At the r2SCAN+U+rVV10 level, NiIrCl₅ in #71 shows an E_f of -0.54 eV/atom.
According to r2SCAN meta-GGA, AlNb2O6 in P42/mnm has an E_f of -2.96 eV/atom.
At the r2SCAN meta-GGA level, Sr₅PtC₂S₂ in #12 shows an E_f of -1.21 eV/atom.
According to r2SCAN+rVV10, HgBH₃Te in #62 has an E_f of -0.01 eV/atom.